First-principles data

Within G0W0 with spin-orbit coupling, bastnäsite-type Y(CO3)F is found to have a theoretical band gap Eg of 8.11 eV. MgAl2Se4 in R-3m was studied in r²SCAN+rVV10 (remark: without LO-TO splitting), where its top zone-centre optical mode equals 481 cm^-1. orthorhombic CsHfIO6 in #74 was studied in r²SCAN+rVV10, where its formation enthalpy equals -1.85 eV atom⁻¹. Within G0W0 with spin-orbit coupling, orthorhombic Rb2BiH in #62 is found to have a theoretical band gap Eg of 1.38 eV. Within r2SCAN, MnP-type NiSi in #62 is found to have a total magnetic moment per atom of 0.00 μ_B/atom. Within DD-r²SCANH with spin-orbit coupling, monoclinic Cs2TlInCl6 in #14 is found to have an Eg^dir − Eg (DD-r2SCANH) of 0.61 eV. orthorhombic Ba3WO5Cl2 in #38 was studied in r²SCAN+rVV10, where its maximum electromechanical coupling coefficient k_t² equals 6.7 %, its highest longitudinal piezoelectric stress constant equals 0.64 C/m², its piezoelectric d coefficient for hydrostatic loading equals 6.5 pC/N and its minimum principal converse piezoelectric coefficient d with the field along the polar axis equals -1.7 pC/N. NaGaTe2 in Pna21 was studied in r²SCAN+rVV10, where its cell volume per atom equals 31.3 Å³ per atom.